SiO2 on 4H-SiC(1-100), C atom (bonded to 1 H at 1.09 Å and 3 Si at 1.88 Å; bonded to the added H; 4.0 Å into the 4H-SiC from the interface) at interstitial H (charge +1; 2.9 Å into the 4H-SiC from the interface) in a stack; HSE (remark: one small model of the interface); q$_{IAO}$(C) in the ground state: -0.92 e